## hexagonal MoWS₂Te₂ (P6̄m2, hexagonal), under biaxial strain of +1.5% in the (0001) plane
PBE+D3(BJ) results
lowest q = 0 optical phonon frequency ν_opt (minus sign if imaginary): 29.69 cm^-1

## monoclinic WMoS₂Se₂ (Pm, monoclinic)
DFT-LDA results
remark: doubtful: it includes the strain energy of another functional's geometry
formation enthalpy: -0.87 eV atom⁻¹

## cubic CdZnIn₄O₈ (F4̄3m, cubic)
r2SCAN meta-GGA results
lattice constant a: 9.092 angstrom
theoretical density: 6.762 g/cm3
average distance from each atom to its closest neighbor: 2.131 angstrom
minimum first-shell distance around Cd: 2.173 angstrom
d_max from Cd to its first coordination shell: 2.173 angstrom

## PdCuCoSn (Pmm2)
DFT (PBEsol) results
magnetic moment: 0.24 Bohr magnetons per atom

## hexagonal Pt₂SbAs (P6̄m2, hexagonal), under biaxial strain of +1% in the (0001) plane
DFT (PBE) results
remark: doubtful: the average over energy may be far from the value at the Fermi level itself, and can even change the other way
DOS within ~0.2 eV of EF: 0.468 states/eV per atom

## monoclinic lithium tellurite (C2/c, monoclinic)
PBE+D3(BJ) results
conduction-band effective mass: 1.61 m_e

## orthorhombic SnSi₂ (Imm2, orthorhombic)
PBE0@PBE results
calculated lowest direct bandgap: 1.861 eV

## NaYIr5Ag5 (Cmm2), at 6 GPa
DFT (PBEsol) results
lattice constant a: 5.247 angstrom
lattice parameter b: 9.215 angstrom
c-axis length: 8.706 angstrom
theoretical density: 12.72 g/cm3
average distance from each atom to its closest neighbor: 2.618 angstrom
minimum first-shell distance around Na: 2.746 angstrom

## Li2AgCl3 (C2/m)
DFT (PBE) results
volume: 19.0 Å³ per atom

## hexagonal WMoS₄ (P6̄m2, hexagonal)
rev-vdW-DF2 results
volume: 17.9 Å³ per atom

## cubic Ba₂TiSnO₆ (Fm3̄m, cubic)
MACE-MPA-0+D3(BJ) (machine-learned potential) results
formation enthalpy: -2.89 eV atom⁻¹

## monoclinic InGa₃As₄ (Cm, monoclinic)
MACE-MPA-0 (machine-learned potential) results
elastic Debye temperature θD: 258.8 K

## cubic elemental ruthenium (Fm3̄m, cubic)
rSCAN results
DOS within ~0.2 eV of EF: 1.050 states/eV per atom
total energy relative to the hexagonal close-packed (A3) phase: 128.6 meV per atom

## rhombohedral BaSnS₂ (R3̄m, rhombohedral)
DFT (PBEsol) results
remark: doubtful
orientationally averaged electronic relative permittivity εr,∞: 8.549
mean long-wavelength refractive index: 2.924

## hexagonal MoVSe₄ (P6̄m2, hexagonal), with the lattice vectors of MoVS₄
DFT (PBE) results
DOS within ~0.2 eV of EF: 0.315 states/eV per atom
spin polarisation near the Fermi level: -16.73 %
largest local magnetic moment (spin contribution): 0.929 Bohr magnetons

## Ba4As3 (I-43d), -4.5% uniaxial strain along [001]
PBE+D4 results
DOS within ~0.4 eV of EF: 0.641 states/eV per atom
strain-induced change in total energy: 13.92 meV per atom
uniaxial stress (tension positive): -2.869 GPa